DFT results

According to optB86b-vdW, Pd (-0.75% biaxial strain in the (111) plane) has an in-plane ρ_0 × λ (⊥ c) of 3.936 10⁻¹⁶ Ω m², a ρ × λ parallel to the c axis of 4.595 10⁻¹⁶ Ω m², a strain energy of 1.419 meV atom⁻¹ and an average in-plane stress (tensile positive) of -2.224 GPa.
At the DFT (LDA) level, Sr2Cu2Zn in Immm (remark: doubtful: it includes the strain energy of another functional's geometry) shows a ΔE_f of -0.01 eV atom⁻¹.
At the DFT-r2SCAN level, NbTiGe in I4/mmm, #139 shows a ρ × λ parallel to the c axis of 33.28 10⁻¹⁶ Ω m².
At the DFT-PBEsol level, KAg2InCl6 in R-3 (remark: doubtful) shows a harmonic mean of the directional hole effective masses of 3.849 m₀.
At the HISS level, Ta2NbIrNi2 in I4mm shows a volume per atom of 14.6 Å^3/atom.
According to DFT-r2SCAN, HfV₂N in P4/nmm, #129 has a ΔE_f of -0.97 eV atom⁻¹.
According to HSE12, TaNbWCu3 in Pm has a calculated E_gap of 0.00 eV.
At the DFT-r2SCAN level, Ga₄AlSb₃As₂ in Imm2, #44 shows an effective mass of electrons of 0.04 m₀.